[ωB97M-V//ωB97X-D3(BJ)] the gas-phase dissociative ionization e⁻ + IrCp(py) → Ir(py)⁺ + Cp + 2 e⁻, py: pyridine (remark: not checked against measurements): thermodynamic threshold (T = 0 K) = 11.47 eV
[r2SCAN+rVV10] amorphous MoO3 with 4.1 OH/nm² (model of the native oxide on Mo), reaction Ru(acac)2(CO)2 → Ru(acac)2(CO)* + CO (Ru(acac)2(CO)2 = bis(acetylacetonato)dicarbonylruthenium), in-plane cell area 1.46 nm² (remark: not checked against measurements; one patch of a glass that a learned potential made): reaction energy to the fully separated products, referenced to the separated reactants = -0.13 eV
[HSE06 ΔSCF on r2SCAN+rVV10 geometries] hydroxylated (111) surface of MgO with a bridging OH coverage of 13.1 nm⁻², O atom (in C2F3O2; bonded to C; accepting 2 H bonds from O) of the adsorbed product of the step OH* + CF3COOH → O2CCF3* + H2O, adsorbed at a surface density of 1.09 × 10¹⁴ per cm² (remark: its lab check passed, but had no case like this; the product may have lower forms; less sure, as electrons probably drifted into a level that the hole pulls down): O 1s core ionization energy (relative to the vacuum level of the surface with no adsorbate, calibrated using one experimental peak) = 535.38 eV, XPS chemical shift of O 1s from the substrate component = 3.30 eV
[ωB97M(2)//PBE0-D3(BJ)] gas-phase reaction [GaCl]2 → 2 GaCl: heat of dissociation at 298 K = 56.8 kJ/mol
[a mean-field microkinetic model on r2SCAN+rVV10//rev-vdW-DF2 (worse than guessing on published processes)] thermal ALD of NiAl on Al/Ni-terminated NiAl(110) from Ni(EtCp)2, then AlCl3, then H2, doses: 10 Pa for 2 s then 100 Pa for 10 s then 100 Pa for 10 s, with 5 s purges (remark: this model missed its lab check; growth from the precursor alone may be false; the model has no sink for the precursor's carbon, so any that stays limits growth; no growth of NiAl; that may be false, as this functional puts deposition too far uphill; not yet steady): net per-cycle Al growth at 200 °C = 0.016 atoms/nm², net per-cycle Ni growth at 200 °C = 0.017 atoms/nm²
[a collision-limit estimate on CCSD(T)//PBE0-D3(BJ)] the gas-phase reaction Ti(nPr)(OMe)3 → Ti(OMe)3 + nPr (remark: not checked against measurements): log10(k∞,max/s⁻¹) at 200 °C = -4.2, log10(k∞,max/s⁻¹) at 300 °C = 0.3, log10(k∞,max/s⁻¹) at 400 °C = 3.5
[ωB97M-V/SMD//B3LYP-D4] Si-O bond breaking by aqueous HF etchant in a SiF3-OB(OH)2 cluster model of BSG (borosilicate glass), with 3 extra explicit water molecules and 1 M etchant, via an associative route (remark: this method missed its lab check; the change with temperature is unreliable): Gibbs free energy barrier at 80 °C (largest rise from the reactants or any preceding minimum) = 39.6 kJ/mol, log₁₀(k_TST/s⁻¹) per bond (80 °C, [etchant] = 1 M) = 7.0
[RPBE//rev-vdW-DF2] bond-breaking step that turns adsorbed CH2NH into adsorbed CHNH plus hydrogen adatom on Si/Ti-terminated Ti5Si3(0001) (remark: the program warned about an electronic state): transition-state energy relative to the gas-phase reactant = -1.28 eV
[DFT-r2SCAN] amorphous In-Ga-Zn oxide (In:Ga:Zn = 4:2:3), O atom (bonded to 2 In and 1 Zn; 4.00 Å from the defect) at interstitial H (charge -1; as a hydroxyl; nearest metals In at 2.3 Å, Zn at 2.5 Å, In at 2.6 Å, Zn at 2.8 Å and In at 2.9 Å) (remark: not checked against measurements; a learned potential made the glass; metals trap two of the electrons, and in HSE06 such forms are almost never as stable as charge +1; includes a lasting rearrangement of the glass; without the cell's charged background, about 0.2 eV higher per unit of positive charge; with the core hole its sign may differ): initial-state O 1s core-level binding energy shift relative to the O average in the defect-free film = -0.62 eV, O 1s binding energy shift in the initial-state approximation, relative to the same atom without the defect = -0.45 eV
[HSE06 on r2SCAN geometries] amorphous InGaZnO4 of low density (5.24 g/cm³), In atom (with a share of the trapped electrons; neighbours O at 2.10, 2.12 and 2.15 Å; nearest metal Ga at 2.60 Å; 4.62 Å from the defect) at interstitial H (charge -1; as a hydroxyl; nearest metals Ga at 2.5 Å, In at 2.6 Å, In at 2.8 Å, In at 2.8 Å and In at 3.1 Å) (remark: such values missed their lab check, which had only other elements; a learned potential made the glass; metals trap two of the electrons, and in HSE06 such forms are almost never as stable as charge +1): quadrupole coupling constant C_Q of ¹¹⁵In = -351 MHz, asymmetry parameter η of the electric field gradient tensor = 0.78
[optB88-vdW//PBE0-D3(BJ)] gas-phase reaction CH3CH(CH3)NH2 → CH3CHNH2 + CH3: ΔH_rxn at 298 K = 323.7 kJ/mol
[CCSD(T)//ωB97X-D3(BJ)] gas-phase oxidative addition of H2O to Rh(CH2CHCH2)(CO)2 to form RhH(CH2CHCH2)(OH)(CO)2 (remark: the same calculation in ωB97M-V missed its lab check on activation energies; its basis overbinds saddles with such heavy atoms, so the barrier is probably too low): activation enthalpy at 298 K relative to the separated reactants on the singlet surface = 170.0 kJ/mol
[ωB97M-V/C-PCM//B3LYP-D4] Si–C bond cleavage by HF in the low-k organosilicate cluster model Si(OH)3-CH3 in aqueous solution, 3 further explicit waters, etchant at 1 mol/L, a second alternative to the lowest path found, dissociative path (remark: this method missed its lab check; rough, as a constrained structure stands in for a saddle): Gibbs free energy barrier at 25 °C (largest rise from the reactants or any preceding minimum) = 187.9 kJ/mol
[r2SCAN+rVV10] clean Ge(100)-p(2×2) with buckled dimers, surface Ge atom (bonded to 3 Ge, and to F of the adsorbate; 0.4 Å below the adsorbate-free surface's top heavy atom; one of 3 alike) beside reacted ClF3 (split into Cl (on Ge) and 3 × F (on Ge)), adsorbed at a surface density of 0.78 × 10¹⁴ per cm² (remark: other products may be lower): shortest Ge-Ge bond distance = 2.45 Å, longest Ge–Ge bond = 2.53 Å, length of the Ge-F bond to the adsorbed species = 1.75 Å
[LAK on r2SCAN geometries] amorphous In-Ga-Zn-O (In:Ga:Zn = 1:4:1), O atom (bonded to 1 In and 2 Ga at 1.85 to 2.08 Å) (the higher in coupling of 2 such), quenched, defect-free, sample ID 2 (remark: such values missed their lab check; a learned potential made the glass): ¹⁷O NMR quadrupolar coupling parameter C_Q = 6.35 MHz
[r2SCAN+rVV10] otherwise clean GaAs(001)-c(4×4)α, reaction AsH3(g) + CH3* → AsH2* + CH4(g) (exchange with a surface group; the molecule's H atom bonds to the surface group's C atom, and the rest of the molecule stays on the surface) at a surface Ga atom, a neighbouring As bears H, the dimer is the middle one of its block, 1.28 nm² cell (remark: not checked against measurements): energy of adsorption before reaction, with negative values for bound states = -0.54 eV, reaction energy with both reactants and products at infinite separation = -0.02 eV, product-complex energy relative to the separated reactants (products adsorbed, not yet desorbed) = -0.21 eV, desorption energy of the gaseous product = 0.20 eV